Calculated properties

| Crystal | Space group | Case | Functional | Remark | Theoretical E_LUMO − E_HOMO [eV] |
|---|---|---|---|---|---|
| trigonal SrFeO6I | P312 | substitutional chlorine on the iodine site, 1 in 6 | DFT-PBEsol | not the ground state; doubtful: the moment doesn't fit the electron count, so bands are partly filled on this k-mesh | 0.000 |
| Pb2SeTe | Pmmn | neutral Te vacancy, 32-atom cell | DFT (LDA) | - | 0.000 |